First-principles data

Within r²SCAN, an extra Ir atom in amorphous Si2N2O (charge +2, mean over cells' lowest sites) (remark: this method missed its lab check; a learned potential made the glass; the guest binds to a flaw of the glass in some cells) is found to have a distance from Ir to its nearest atom of 1.98 Å. one Ir interstitial in hydrogenated amorphous silicon carbide, a-SiC:H, at 42% H (q = 0, ensemble mean over amorphous models, lowest-energy site in each) was studied in r²SCAN (remark: this method missed its lab check; the glass is a bond-switching model; charge or spin leaves the guest in some cells), where its distance from Ir to its nearest atom equals 1.97 Å.